First-principles data

When the elementary step CH3NHCCH2* → CH2CNHCH2* + H* at the Co/Si-terminated (100) surface of CoSi is calculated with r2SCAN+rVV10//rev-vdW-DF2 (remark: not checked against measurements; the slab's lower magnetic state isn't used), the reaction energy at infinite separation of the adsorbed species is 0.33 eV.
When the removal of one surface atom as Ir(g) on iridium (111) surface, bare before adsorption, with 1.3 × 10¹⁴ S atoms/cm² adsorbed (0.76 nm² cell) is calculated with RPBE//r2SCAN+rVV10 (remark: not checked against measurements; an upper bound), the removal energy of the most easily removed site found, with surface species providing any ligands is 8.36 eV.